Computed values

According to ωB97X-D3(BJ), the transition state of the gas-phase abstraction InCl3 + GeH3 → InCl2 + GeH3Cl (doublet path) has a length of the breaking In–Cl bond of 2.53 angstrom, a Mayer bond order of the breaking In–Cl bond of 0.51, a r(Ge–Cl) for the bond being formed of 2.46 angstrom and a Mayer bond order of the forming Ge-Cl bond of 0.56.